Relaxed structures from a DFT study of interstitial Cu at the P core of the 30° Shockley partial in GaP (F-43m)

They can include metastable forms and reference structures, such as a clean host or a free molecule. Learned potentials proposed many of the starting structures, and made any amorphous part.

The defect in the dipole's cell (CuGa288P288, charge -1), relaxed in r2SCAN:
577
Lattice="20.6184 -18.908 0.9328 19.5518 18.908 -0.8187 0 0 15.4207" pbc="T T T"
P 12.016 9.048 -0.341
Ga 27.625 9.856 -0.273
P 16.533 5.899 -0.172
Ga 25.442 6.686 -0.193
P 18.743 9.04 -0.152
P 25.415 9.044 -0.197
Ga 14.26 9.828 -0.22
P 14.285 12.194 -0.194
P 21.072 2.748 -0.064
Ga 16.59 3.539 -0.108
Ga 23.287 3.538 -0.089
P 23.225 5.896 -0.141
Ga 18.764 6.679 -0.14
Ga 20.971 9.826 -0.146
P 20.978 12.187 -0.112
Ga 16.528 12.974 -0.121
Ga 23.203 12.979 -0.14
P 23.242 15.339 -0.066
Ga 14.537 0.391 0.048
Ga 21.181 0.39 0.047
P 16.589 15.334 -0.036
Ga 18.831 16.136 -0.009
P 12.342 -0.405 0.118
Ga 25.827 -2.743 0.232
Ga 12.443 -2.767 0.266
P 28.168 -6.669 0.391
Ga 10.294 -5.948 0.436
P 10.262 -3.609 0.43
P 30.424 -3.447 0.391
Ga 30.407 -5.833 0.483
P 8.069 -6.71 0.575
Ga 5.909 -2.755 0.701
Ga 32.692 -2.699 0.831
P 6.004 -0.383 0.856
Ga 3.822 0.407 0.924
P 39.624 -0.404 1.076
Ga 37.427 0.4 1.129
P 32.863 -0.353 1.233
P 4.063 2.77 1.162
Ga 6.331 3.539 1.23
P 6.386 5.907 1.325
Ga 33.163 3.606 1.445
P 33.201 5.954 1.479
Ga 8.642 6.659 1.499
P 10.975 2.705 1.64
P 30.951 2.891 1.611
Ga 28.759 6.742 1.612
P 28.742 9.088 1.632
Ga 10.894 9.862 1.561
Ga 13.204 3.53 1.737
P 13.161 5.895 1.663
P 26.56 5.91 1.725
Ga 15.399 6.68 1.741
P 15.386 9.044 1.72
Ga 24.301 9.82 1.741
P 17.722 2.751 1.841
P 24.406 2.753 1.841
Ga 26.615 3.548 1.778
P 19.884 5.892 1.795
Ga 22.108 6.676 1.786
P 22.08 9.035 1.778
Ga 17.623 9.826 1.772
P 17.639 12.188 1.808
P 24.294 12.174 1.774
Ga 19.871 12.977 1.826
P 28.885 -0.388 1.884
Ga 24.536 0.393 1.938
Ga 19.945 3.533 1.851
P 19.924 15.338 1.907
Ga 22.156 16.14 1.888
P 15.63 -0.394 2.013
P 22.326 -0.399 1.973
Ga 17.844 0.394 1.979
P 18.006 -16.139 2.126
Ga 20.23 -15.341 2.097
P 20.235 -3.54 2.107
Ga 15.759 -2.751 2.125
Ga 22.457 -2.756 2.111
Ga 11.253 0.386 2.073
P 20.296 -12.98 2.17
Ga 15.863 -12.177 2.224
Ga 22.527 -12.193 2.182
P 15.869 -9.822 2.245
P 22.55 -9.831 2.207
Ga 18.089 -9.04 2.205
P 18.068 -6.682 2.186
P 24.779 -6.687 2.222
Ga 20.29 -5.898 2.173
P 13.551 -3.544 2.203
P 26.973 -3.534 2.2
Ga 29.204 -2.706 2.241
P 9.164 -0.569 2.217
Ga 30.936 0.633 2.243
Ga 24.787 -9.051 2.25
Ga 13.603 -5.902 2.254
Ga 27.015 -5.895 2.292
P 29.28 -9.864 2.394
Ga 11.413 -9.045 2.358
P 11.39 -6.691 2.373
P 31.532 -6.664 2.446
Ga 9.178 -2.865 2.421
Ga 6.956 -5.949 2.525
P 6.965 -3.607 2.595
Ga 33.784 -5.908 2.656
P 33.836 -3.546 2.74
Ga 36.102 -2.775 2.832
Ga 7.161 0.414 2.818
P 2.745 -0.397 2.86
Ga 0.543 0.404 2.917
P 36.329 -0.416 3.036
Ga 34.138 0.364 3.131
P 7.468 2.746 3.175
P 34.246 2.754 3.328
Ga 32.095 6.733 3.42
Ga 9.76 3.449 3.488
Ga 29.885 3.704 3.549
P 9.769 5.842 3.466
P 29.857 6.027 3.54
P 12.014 9.046 3.516
Ga 12.008 6.665 3.564
Ga 14.256 9.83 3.636
Ga 27.633 9.84 3.583
P 14.355 2.74 3.705
P 27.727 2.763 3.698
P 16.529 5.894 3.684
P 23.229 5.895 3.711
Ga 18.761 6.676 3.716
Ga 25.447 6.688 3.659
P 18.74 9.037 3.702
P 25.417 9.044 3.658
Ga 20.969 9.823 3.709
P 14.278 12.199 3.664
P 20.977 12.184 3.744
Ga 16.521 12.975 3.738
Ga 23.203 12.974 3.719
Ga 27.801 0.379 3.827
P 21.075 2.748 3.786
Ga 16.586 3.533 3.75
Ga 23.289 3.536 3.763
P 16.575 15.336 3.828
P 23.244 15.337 3.795
Ga 18.816 16.136 3.848
P 18.999 -0.397 3.901
P 25.607 -0.401 3.903
Ga 14.513 0.387 3.947
Ga 21.206 0.391 3.887
P 21.331 -16.135 4.017
Ga 23.573 -15.34 4.028
P 16.897 -3.543 4.046
Ga 19.11 -2.754 4.021
Ga 16.901 -15.346 4.07
P 16.962 -12.982 4.134
P 23.641 -12.977 4.111
Ga 19.184 -12.193 4.104
P 19.201 -9.83 4.128
Ga 21.428 -9.046 4.13
P 21.413 -6.686 4.108
Ga 16.95 -5.9 4.111
Ga 23.644 -5.905 4.135
P 23.59 -3.546 4.06
Ga 12.445 -2.77 4.143
Ga 25.818 -2.752 4.094
P 12.302 -0.414 4.06
Ga 25.886 -12.199 4.176
P 25.915 -9.83 4.192
Ga 14.757 -9.043 4.18
P 14.735 -6.689 4.164
P 28.171 -6.665 4.245
P 30.438 -3.442 4.241
P 12.542 -9.832 4.255
Ga 28.16 -9.045 4.295
Ga 10.281 -5.931 4.334
Ga 30.411 -5.831 4.336
P 8.066 -6.719 4.435
P 10.252 -3.573 4.373
Ga 5.919 -2.782 4.563
Ga 32.727 -2.73 4.672
P 6.083 -0.413 4.738
Ga 31.003 0.63 4.724
Ga 3.879 0.407 4.798
P 39.579 -0.402 4.936
Ga 37.378 0.401 5.005
P 4.072 2.771 5.021
P 33.049 -0.41 5.077
Ga 6.332 3.551 5.092
P 6.386 5.914 5.183
Ga 33.183 3.611 5.275
P 33.208 5.957 5.326
P 30.985 2.875 5.427
Ga 8.64 6.666 5.356
Ga 10.892 9.864 5.416
P 10.937 2.668 5.506
P 13.148 5.874 5.52
Ga 28.754 6.741 5.494
P 28.744 9.082 5.499
Ga 13.189 3.501 5.596
Ga 26.606 3.548 5.614
P 19.888 5.894 5.648
P 26.555 5.909 5.581
Ga 15.39 6.668 5.596
Ga 22.111 6.676 5.639
P 15.381 9.034 5.573
P 22.079 9.033 5.632
Ga 17.618 9.818 5.627
Ga 24.301 9.815 5.597
P 24.291 12.169 5.634
P 29.061 -0.337 5.73
P 17.734 2.751 5.692
P 24.4 2.751 5.697
Ga 19.954 3.535 5.704
P 17.636 12.18 5.66
Ga 19.867 12.972 5.679
Ga 22.142 16.139 5.739
P 15.705 -0.406 5.839
P 22.306 -0.402 5.838
Ga 17.897 0.395 5.817
Ga 24.506 0.392 5.815
P 19.915 15.333 5.757
P 17.994 -16.138 5.985
Ga 20.222 -15.34 5.954
P 20.291 -12.977 6.025
Ga 22.524 -12.189 6.038
P 18.069 -6.683 6.041
Ga 20.29 -5.9 6.028
P 13.591 -3.572 6.042
P 20.234 -3.542 5.962
Ga 15.79 -2.764 5.973
Ga 22.454 -2.758 5.967
Ga 11.179 0.352 6.03
Ga 15.868 -12.177 6.075
P 15.871 -9.822 6.098
P 22.55 -9.826 6.062
Ga 18.09 -9.04 6.059
Ga 24.788 -9.044 6.109
P 24.785 -6.679 6.078
Ga 13.625 -5.928 6.102
Ga 27.024 -5.882 6.146
P 26.994 -3.515 6.053
Ga 29.232 -2.674 6.09
Ga 11.428 -9.093 6.199
P 11.425 -6.756 6.201
P 29.279 -9.86 6.25
P 31.528 -6.662 6.303
Ga 6.955 -5.965 6.386
Ga 9.165 -2.895 6.383
Ga 33.779 -5.906 6.52
P 6.95 -3.62 6.472
P 33.822 -3.542 6.617
Ga 36.082 -2.763 6.696
P 2.723 -0.398 6.688
Ga 0.532 0.409 6.747
Ga 7.069 0.404 6.739
P 36.256 -0.398 6.924
Ga 34.049 0.425 7.049
P 7.455 2.738 7.033
P 9.156 -0.601 7.077
P 34.23 2.79 7.194
P 9.764 5.845 7.321
Ga 32.095 6.711 7.277
Ga 9.756 3.457 7.354
Ga 29.891 3.594 7.385
P 29.874 5.95 7.388
Ga 12.007 6.665 7.419
P 12.013 9.045 7.369
Ga 27.625 9.836 7.44
P 27.707 2.776 7.545
P 16.534 5.898 7.537
Ga 25.442 6.679 7.517
P 25.414 9.035 7.514
Ga 14.257 9.825 7.49
P 14.281 12.191 7.516
Ga 27.876 0.423 7.622
P 14.376 2.741 7.553
P 21.077 2.748 7.644
Ga 16.6 3.54 7.599
Ga 23.29 3.537 7.62
P 23.225 5.894 7.568
Ga 18.765 6.679 7.569
P 18.74 9.038 7.558
Ga 20.968 9.821 7.564
P 20.969 12.18 7.6
Ga 16.523 12.972 7.589
Ga 23.192 12.967 7.575
P 25.663 -0.39 7.732
P 16.58 15.332 7.673
P 23.211 15.325 7.651
Ga 18.818 16.135 7.7
P 12.478 -0.447 7.835
P 18.998 -0.398 7.768
Ga 14.633 0.394 7.755
Ga 21.2 0.39 7.754
P 21.329 -16.133 7.869
Ga 16.897 -15.34 7.931
Ga 23.57 -15.337 7.883
P 16.904 -3.548 7.907
P 23.596 -3.539 7.914
Ga 19.115 -2.755 7.88
Ga 25.826 -2.743 7.942
P 16.958 -12.976 7.993
P 23.639 -12.975 7.965
Ga 19.181 -12.189 7.961
Ga 25.885 -12.203 8.037
P 19.2 -9.827 7.985
Ga 14.755 -9.055 8.038
Ga 21.428 -9.042 7.986
P 14.739 -6.7 8.025
P 21.415 -6.682 7.964
Ga 16.953 -5.906 7.97
Ga 23.647 -5.899 7.989
Ga 12.5 -2.814 7.98
P 12.541 -9.85 8.117
P 25.914 -9.833 8.051
P 28.167 -6.666 8.102
P 30.424 -3.445 8.101
Ga 28.158 -9.045 8.152
Ga 10.323 -6.065 8.157
Ga 30.406 -5.832 8.194
P 10.353 -3.752 8.168
P 8.073 -6.732 8.29
Ga 5.869 -2.783 8.42
Ga 32.691 -2.698 8.54
P 5.902 -0.41 8.588
Ga 3.751 0.425 8.661
P 39.6 -0.404 8.777
Ga 37.41 0.402 8.833
P 32.864 -0.352 8.943
P 4.054 2.776 8.881
Ga 6.333 3.532 8.959
P 6.384 5.901 9.043
Ga 33.162 3.605 9.158
P 33.201 5.952 9.194
Ga 8.639 6.662 9.216
P 10.99 2.693 9.338
P 30.95 2.89 9.323
Ga 28.759 6.731 9.323
P 28.747 9.074 9.344
Ga 10.892 9.862 9.271
P 9.218 -0.61 9.358
Ga 13.217 3.527 9.444
P 13.163 5.892 9.37
P 26.559 5.905 9.437
P 15.385 9.042 9.43
P 17.734 2.753 9.549
Ga 26.614 3.544 9.49
P 19.889 5.896 9.504
Ga 15.4 6.679 9.451
Ga 22.112 6.679 9.496
P 22.082 9.037 9.487
Ga 17.621 9.824 9.483
Ga 24.304 9.821 9.451
P 17.633 12.185 9.518
P 24.3 12.177 9.483
Ga 19.863 12.972 9.537
P 28.884 -0.388 9.596
P 24.406 2.751 9.553
Ga 19.954 3.537 9.56
P 19.905 15.333 9.617
Ga 22.129 16.136 9.6
P 15.703 -0.402 9.71
P 22.327 -0.399 9.689
Ga 11.322 0.364 9.694
Ga 17.895 0.397 9.687
Ga 24.537 0.392 9.652
P 17.999 -16.137 9.837
Ga 20.222 -15.337 9.808
P 20.237 -3.54 9.821
Ga 15.797 -2.761 9.831
Ga 22.459 -2.756 9.823
P 20.29 -12.976 9.88
Ga 15.863 -12.179 9.936
Ga 22.522 -12.189 9.894
P 22.547 -9.827 9.918
Ga 18.089 -9.041 9.917
P 18.07 -6.683 9.901
P 24.776 -6.684 9.935
Ga 20.292 -5.898 9.885
P 13.601 -3.575 9.91
P 26.972 -3.532 9.912
P 15.869 -9.824 9.96
Ga 24.783 -9.047 9.964
Ga 13.628 -5.932 9.961
Ga 27.013 -5.894 10.003
Ga 9.21 -2.904 10.03
Ga 29.203 -2.706 9.952
Ga 30.937 0.632 9.956
P 29.278 -9.863 10.105
Ga 11.432 -9.104 10.068
P 11.433 -6.769 10.078
P 31.531 -6.664 10.156
Ga 6.965 -5.946 10.235
P 6.979 -3.596 10.297
Ga 33.783 -5.909 10.366
Ga 7.203 0.364 10.425
P 33.834 -3.546 10.45
Ga 36.098 -2.775 10.544
P 2.672 -0.402 10.565
Ga 0.492 0.41 10.625
P 36.326 -0.416 10.749
Ga 34.136 0.364 10.844
P 7.507 2.699 10.871
P 34.243 2.755 11.043
Ga 32.097 6.728 11.142
Ga 9.792 3.443 11.199
P 9.775 5.838 11.17
P 12.015 9.048 11.224
Ga 29.885 3.702 11.262
P 29.858 6.025 11.254
Ga 12.013 6.667 11.272
Ga 14.257 9.832 11.346
Ga 27.633 9.84 11.29
P 14.37 2.748 11.409
P 27.726 2.762 11.411
P 16.535 5.899 11.393
P 23.23 5.896 11.422
Ga 18.765 6.679 11.425
Ga 25.447 6.688 11.37
P 18.743 9.039 11.412
P 25.418 9.044 11.368
Ga 20.971 9.825 11.419
P 14.277 12.199 11.374
Ga 16.52 12.975 11.449
Ga 23.201 12.976 11.425
Ga 27.801 0.379 11.54
P 21.075 2.749 11.499
Ga 16.597 3.539 11.456
Ga 23.289 3.536 11.475
P 20.977 12.185 11.452
P 16.572 15.336 11.54
P 23.238 15.336 11.494
P 19.002 -0.395 11.628
P 25.606 -0.4 11.618
Ga 14.557 0.393 11.6
Ga 21.208 0.392 11.607
Ga 18.811 16.136 11.563
P 21.32 -16.132 11.728
Ga 23.563 -15.334 11.744
Ga 19.114 -2.753 11.739
P 12.371 -0.423 11.663
Ga 16.897 -15.345 11.783
P 16.959 -12.98 11.849
P 23.636 -12.973 11.822
Ga 19.181 -12.191 11.817
P 19.199 -9.829 11.843
Ga 21.426 -9.044 11.843
P 21.412 -6.684 11.823
Ga 16.953 -5.9 11.829
Ga 23.642 -5.903 11.848
P 16.902 -3.542 11.77
P 23.588 -3.545 11.774
Ga 12.471 -2.783 11.819
Ga 25.817 -2.751 11.807
Ga 25.883 -12.201 11.891
P 25.914 -9.831 11.904
Ga 14.758 -9.044 11.898
P 14.739 -6.691 11.889
P 12.546 -9.839 11.986
Ga 28.159 -9.046 12.008
P 28.17 -6.665 11.956
Ga 10.303 -5.97 11.989
Ga 30.411 -5.831 12.047
P 10.292 -3.627 11.971
P 30.438 -3.443 11.952
P 8.075 -6.72 12.139
Ga 5.907 -2.767 12.262
Ga 32.727 -2.731 12.384
P 6.025 -0.395 12.368
Ga 31.004 0.629 12.437
Ga 3.835 0.407 12.464
P 39.568 -0.403 12.657
Ga 37.37 0.4 12.722
P 4.07 2.767 12.722
P 33.051 -0.411 12.791
Ga 6.346 3.519 12.787
P 6.392 5.894 12.883
Ga 33.183 3.612 12.992
P 33.208 5.959 13.048
P 30.986 2.875 13.14
Ga 8.645 6.656 13.063
Ga 10.893 9.862 13.126
P 9.098 -0.557 13.246
P 10.984 2.699 13.2
P 13.163 5.894 13.226
Ga 28.755 6.748 13.205
P 28.743 9.091 13.21
Ga 13.209 3.528 13.303
Ga 26.606 3.551 13.326
P 26.556 5.913 13.293
Ga 15.4 6.681 13.305
Ga 22.111 6.678 13.35
P 15.387 9.044 13.283
P 22.082 9.036 13.342
Ga 17.624 9.824 13.337
Ga 24.303 9.821 13.306
P 24.297 12.177 13.338
P 29.062 -0.338 13.442
P 17.729 2.753 13.405
P 24.399 2.753 13.409
Ga 19.951 3.535 13.416
P 19.888 5.895 13.359
P 17.64 12.185 13.37
Ga 19.872 12.975 13.389
Ga 22.153 16.141 13.447
Ga 17.867 0.396 13.535
Ga 24.504 0.393 13.53
P 19.924 15.335 13.467
P 15.662 -0.395 13.555
P 22.303 -0.401 13.557
Ga 11.213 0.358 13.561
P 17.991 -16.138 13.697
Ga 20.218 -15.339 13.667
P 20.29 -12.977 13.737
Ga 20.288 -5.898 13.743
P 20.231 -3.54 13.681
Ga 15.772 -2.753 13.685
Ga 22.452 -2.757 13.682
Ga 15.868 -12.174 13.791
Ga 22.522 -12.188 13.75
P 15.869 -9.819 13.818
P 22.55 -9.825 13.773
Ga 18.089 -9.038 13.775
Ga 24.788 -9.044 13.819
P 18.066 -6.68 13.76
P 24.785 -6.678 13.789
Ga 13.613 -5.907 13.815
P 13.568 -3.55 13.761
P 26.995 -3.516 13.764
Ga 29.232 -2.674 13.801
Ga 11.42 -9.063 13.919
P 11.407 -6.717 13.917
Ga 27.024 -5.883 13.857
Ga 9.168 -2.83 13.9
P 29.28 -9.867 13.958
P 31.529 -6.664 14.013
Ga 6.959 -5.943 14.087
Ga 33.779 -5.906 14.231
P 6.966 -3.599 14.155
P 33.823 -3.543 14.329
Ga 7.146 0.409 14.337
Ga 36.084 -2.763 14.41
P 2.737 -0.397 14.391
Ga 0.544 0.406 14.46
P 36.259 -0.4 14.644
P 7.476 2.737 14.735
Ga 34.052 0.423 14.764
P 34.232 2.788 14.907
P 9.773 5.841 15.028
Ga 32.089 6.731 14.993
Ga 9.772 3.447 15.05
Ga 29.891 3.599 15.096
P 29.873 5.957 15.099
Ga 12.011 6.668 15.127
Ga 27.877 0.426 15.332
P 14.364 2.748 15.266
P 27.708 2.779 15.255
Cu 9.139 -0.593 15.447
P 25.665 -0.389 15.443
P 18.97 -0.395 15.485
P 21.334 -16.135 15.576
Ga 16.899 -15.341 15.644
Ga 23.576 -15.34 15.588
P 16.883 -3.537 15.624
P 23.597 -3.539 15.625
Ga 19.099 -2.752 15.594
P 16.961 -12.978 15.705
P 23.642 -12.978 15.672
Ga 19.183 -12.19 15.674
Ga 25.89 -12.208 15.736
P 19.202 -9.828 15.697
Ga 21.43 -9.043 15.697
P 14.723 -6.682 15.742
P 21.417 -6.683 15.676
Ga 16.941 -5.896 15.684
Ga 23.648 -5.9 15.7
P 12.53 -9.823 15.837
P 25.917 -9.837 15.755
Ga 14.748 -9.039 15.752
Ga 28.16 -9.049 15.86
